Computed values

We ran SevenNet-l3i5 (machine-learned potential) on Pd$_{3}$Ag$_{3}$Sn$_{2}$ [Pmm2] (remark: without LO-TO splitting) and found that its highest zone-center phonon is 165 cm⁻¹.